| Compound | Space group | System | Theory | Remark | Result |
|---|---|---|---|---|---|
| Ge4SeS3 | R3m | - | rev-vdW-DF2 | - | computed energy band gap 0.4 eV |
| CSi7 | P-4m2 | P substituting for C, 1 in 4 | PBEsol | - | density of states N(E) averaged over approximately EF ± 0.4 eV 0.113 states/eV per atom |
| Ti2ZrVO8 | C222 | - | PBE | - | D_calc 4.145 g/cm³; average nearest-neighbour interatomic distance 1.951 Å; lattice parameter along the a axis 5.444 Å; b lattice parameter 9.880 Å; lattice constant c 5.451 Å; average nearest-neighbor distance around V (CN = 6) 1.940 Å |
| Nb2C | P-3m1 | H_i[0], under -1% of biaxial strain in the (0001) plane, 27-atom cell | PBEsol | - | density of states N(E) averaged over approximately EF ± 0.4 eV 0.439 states/eV per atom |
| WCr2P3 | P-6m2 | Pb_Cr, 1 in 8 | PBEsol | - | lattice parameter along the a axis 3.191 Å; lattice constant c 9.261 Å; ⟨dNN⟩ (dopant site, 6-fold coordination) 2.593 Å; relative change in volume per atom 7.083 % |
| HfTa3C4 | R-3m | Hf_Ta[0] (site 1 of 2), 32-atom cell | RPBE | - | density of states N(E) averaged over approximately EF ± 0.4 eV 0.283 states/eV per atom |
| Sr2ZrTiO6 | I4/m | neutral Zr vacancy, 40-atom cell, from the pure elements | r2SCAN | - | formation enthalpy 16.6 eV |
| Sc2Se2Te | R-3m | two-dimensional (2D) nanosheet, 2 layers | rev-vdW-DF2 | - | computed energy band gap 1.0 eV |
| CuSnO2 | P4mm | two-dimensional (2D) nanosheet, 1 layer | MACE-MPA-0 (machine-learned potential) | doubtful: it includes the strain energy of another functional's geometry | heat of formation -1.0 eV atom⁻¹ |
| PbSi5C6 | Cm | P_Si (site 3 of 5), 1 in 10 | LDA | - | computed maximum bandgap in the neighbourhood of the Fermi energy 0.520 eV; computed energy gap between occupied and unoccupied states 0.000 eV |
| Li4Ag4S3O | Imm2 | - | PBEsol | doubtful: it includes the strain energy of another functional's geometry | ΔE_mix vs. I4/mmm LiAgO and I4/mmm LiAgS 36.88 meV/atom |
| (11-20) Al4PAs2Sb surface | P3m1 | 4.1 Å film | r2SCAN | - | ionization potential (IP) 5.8 eV |
| (001) NiS surface | Fm-3m | 4.7 Å film | PBEsol | - | density of states N(E) averaged over approximately EF ± 0.2 eV 0.974 states/eV per atom |
| Ge3Si3N8 | P-6 | Al_Si, 1 in 6 | r2SCAN | doubtful: the moment doesn't fit the electron count, so bands are partly filled on this k-mesh | computed maximum bandgap in the neighbourhood of the Fermi energy 3.629 eV; computed energy gap between occupied and unoccupied states 0.000 eV |
| GeSi2N4 | Pm | - | LDA | doubtful: it includes the strain energy of another functional's geometry | heat of formation -1.0 eV atom⁻¹ |
| In6Te3SeS2 | - | two-dimensional (2D) nanosheet | PBEsol | doubtful | electron affinity (EA) 4.2 eV |